* reaction TaBr5(g) + H2(g) + NH3(g) → TaN(s) + 5 HBr(g): rev-vdW-DF2 (remark: this method missed its lab check, putting depositions too far uphill) electronic energy change of the reaction, ΔE 2.13 eV, Gibbs free energy of reaction at 200 °C and 1 bar partial pressure of each gas 0.58 eV, Gibbs free energy of reaction at 300 °C and 1 bar partial pressure of each gas 0.33 eV, Gibbs free energy of reaction at 400 °C and 1 bar partial pressure of each gas 0.08 eV
* a 2-atom Fe cluster on bare RuAl(110), lowest form found, unreacted with the surface: r2SCAN+rVV10 (remark: this method missed its lab check; the program warned about an electronic state; the slab's magnetism may be an artefact; its magnetic state differs between methods) cluster binding energy per atom vs. separated adatoms on the surface (positive = bound) 0.07 eV, E_(N−1) + E$_{1}$ − E$_{N}$ (adsorbed clusters and isolated adatom) 0.14 eV, E/atom above the bulk metal 0.65 eV, per-atom atomisation energy of the adsorbed cluster into gas-phase atoms, leaving the clean slab 4.23 eV
* amorphous phase of In-Ga-Zn-O with 1:4:1 cation stoichiometry, Ga atom (bonded to 4 O; 3.98 Å from the defect) at an O vacancy (charge +2; the missing O was bonded to 2 Ga and 1 Zn; nearest metals Ga at 1.6 Å, Ga at 2.4 Å, Zn at 2.7 Å, Ga at 3.0 Å and Ga at 3.5 Å): DFT (r2SCAN) (remark: such values missed their lab check; a learned potential made the glass; includes a lasting rearrangement of the glass) ⁷¹Ga quadrupole coupling constant (C_Q) 13.7 MHz, electric-field-gradient (EFG) asymmetry η 0.74
* rutile titanium dioxide (P4$_{2}$/mnm, tetragonal), Ga incorporated on the Ti sublattice, N↑ − N↓ equivalent to 2 μB at q = +1 and 1 μB at q = 0: hybrid DFT (HSE06) (remark: depends on the cell's size; such energies were too low in their lab check) E$_{em}$^vert (e⁻ capture, initial q = +1) 1.75 eV
* ZnEt2 adsorbed on bare monoclinic ZrO2(001), associative (non-dissociative) adsorption at 0.93 nm⁻²: r2SCAN+rVV10 (remark: not checked against measurements; the surface is metastable, as it has a lower form) ΔE$_{ads}$ (negative means binding) -1.87 eV
* amorphous Ga-Zn oxide (Ga:Zn = 2:1), O atom (of a hydroxyl; neighbours Ga at 1.84 Å (which has 4 O), Ga at 1.93 Å (5 O); H at 1.008 Å; 1.01 Å from the defect) at interstitial H (charge +1; as a hydroxyl; nearest metals Ga at 2.3 Å, Ga at 2.5 Å, Ga at 2.5 Å, Ga at 2.7 Å and Zn at 2.8 Å), 1 eV broadening, energy scale calibrated to ZnO's measured peak: r2SCAN with half a core hole (remark: not checked against measurements; a learned potential made the glass; includes a lasting rearrangement of the glass) O K-edge absorption cross section at the 1st of 2 peaks 0.95 Mb, X-ray absorption cross-section σ at the 2nd of 2 O K-edge peaks 1.44 Mb
* gas-phase ligand-exchange reaction SnH$_{2}$Cl$_{2}$ + AlH$_{3}$ → SnH$_{3}$Cl + AlH$_{2}$Cl: transition-state theory with Eckart tunneling on PW6B95-D3(BJ)//ωB97X-D3(BJ) (remark: not checked against measurements; part of the path wasn't followed, so the barrier may be higher; overstated, as the saddle lies below the reactants) base-10 logarithm of the limiting high-pressure rate constant k$_{∞}$ in cm³ molecule⁻¹ s⁻¹ at 100 °C -9.4, base-10 logarithm of the limiting high-pressure rate constant k$_{∞}$ in cm³ molecule⁻¹ s⁻¹ at 200 °C -9.3, base-10 logarithm of the limiting high-pressure rate constant k$_{∞}$ in cm³ molecule⁻¹ s⁻¹ at 300 °C -9.3, base-10 logarithm of the limiting high-pressure rate constant k$_{∞}$ in cm³ molecule⁻¹ s⁻¹ at 400 °C -9.5
* HfF$_{4}$($\bar{1}$11), ligand transfer F* + SiCl2(CH3)2 → Cl* + SiFCl(CH3)2, which hands Cl to a top Hf atom (originally bonded to 6 F), cell area 1.78 nm²: HSE06-D3(BJ)//r2SCAN+rVV10 (remark: not checked against measurements) energy of the lowest-energy bound state located relative to the separated reactants -0.96 eV, E(separated products) − E(most strongly bound state found) 0.71 eV
* amorphous phase of In-Ga-Zn-O with 1:3:2 cation stoichiometry, O atom (bonded to 1 In, 1 Ga and 2 Zn; 2.88 Å from the defect) at interstitial H (charge +1; as a hydroxyl; nearest metals Ga at 2.3 Å, Ga at 2.4 Å, Zn at 2.5 Å, Zn at 2.9 Å and Ga at 3.1 Å): DFT (r2SCAN) (remark: not checked against measurements; a learned potential made the glass; includes a lasting rearrangement of the glass; without the cell's charged background, about 0.2 eV higher per unit of positive charge; with the core hole its sign may differ) initial-state O 1s core-level binding energy shift relative to the O average in the defect-free film -0.10 eV, initial-state contribution to the O 1s binding energy shift, referenced to the same atom with no defect present -0.04 eV
* 2H-WSe$_{2}$ (P63/mmc) with a substitutional Tc_W density of 6.7×10²⁰ cm⁻³ (4.17% of the W sublattice), bulk layered host, neutral dopants in periodic supercell geometry, lattice held at undoped r2SCAN+rVV10 values, site sym. mm2, w/o SOC: TASK on r2SCAN+rVV10 geometries (remark: not checked against measurements; another form is close in energy, and other methods may prefer it; one dopant per cell can't show mixed charge states) no. of free carriers per dopant (host conduction or valence band) 0.00
* amorphous Ga-Zn oxide (Ga:Zn = 1:5), Zn atom (bonded to 4 O; 3.56 Å from the defect) at an O vacancy (charge +2; the missing O was bonded to 4 Zn; nearest metals Zn at 2.0 Å, Zn at 2.2 Å, Zn at 2.6 Å, Zn at 2.9 Å and Zn at 3.3 Å): LAK on r2SCAN geometries (remark: such values missed their lab check; a learned potential made the glass) ⁶⁷Zn C_Q 22.8 MHz
* bilayer of GaSe-type GaInTe2 (Te-Ga-In-Te from the bottom) on GaSe-type GaInTe2 (Te-In-Ga-Te from the bottom) with its upper layer shifted 1/6 of the cell's long diagonal from AbbA AbbA stacking, sites lettered from the bottom, anions in capitals, AbbA BccB is at 1/3: r2SCAN+rVV10 (remark: not checked against measurements) ΔE$_{stack}$ w.r.t. AbbA BccB 60.58 meV per unit cell, vdW gap d$_{vdW}$ (atomic plane to atomic plane) 3.979 angstrom, out-of-plane potential difference (top minus bottom, in vacuum) -8.2 mV